According to ωB97M-V//r2SCAN+rVV10, the reaction Al* + 3 F* + Hacnac(g) → Al vacancy + AlF2(acnac)(g) + HF(g) (acnac = 4-iminopent-2-en-2-olate) at a top Al atom (originally bonded to 5 F) on 5-fold site of α-AlF3(01-12) (1.92 nm² surface cell) (remark: r2SCAN+rVV10 missed its lab check on which materials etch) has an overall reaction energy per removed atom of 4.39 eV.